GGA-PBEsol predicts that a free-standing 2D crystal of ordered Hf0.5Zr0.5S2 (under an in-plane biaxial strain of +3%) has an average in-plane stress (tensile positive) of 2.534 N/m. GGA-PBE predicts that a free-standing 2D crystal of Ca1 O4 Sn3 (under an in-plane biaxial strain of +3%) has an average in-plane stress (tensile positive) of 1.393 N/m. DFT-LDA gives a sheet of WMoSe4 (+3% biaxial strain in its plane) an average in-plane stress (tensile positive) of 4.066 N/m. r²SCAN gives a free-standing 2D crystal of Hf1 S3 (under an in-plane biaxial strain of +2.4%) an average in-plane stress (tensile positive) of 3.028 N/m. DFT-LDA predicts that a free-standing 2D crystal of As (under an in-plane biaxial strain of -2%) has an average in-plane stress (tensile positive) of -1.673 N/m. GGA-PBE predicts that a free-standing 2D crystal of Hf6 S10 Se1 Te1 (under an in-plane biaxial strain of +2%) has an average in-plane stress (tensile positive) of 1.668 N/m. GGA-PBEsol gives a free-standing 2D crystal of Cl1 I1 Ni1 (under an in-plane biaxial strain of -1.2%) an average in-plane stress (tensile positive) of -0.692 N/m. GGA-PBE predicts that a free-standing 2D crystal of ordered In0.75Ga0.25Te (under an in-plane biaxial strain of +3%) has an average in-plane stress (tensile positive) of 1.458 N/m. GGA-PBEsol predicts that a free-standing 2D crystal of S2 V1 (under an in-plane biaxial strain of -2.4%) has an average in-plane stress (tensile positive) of -3.018 N/m and a spin polarisation near the Fermi level of -12.71 %.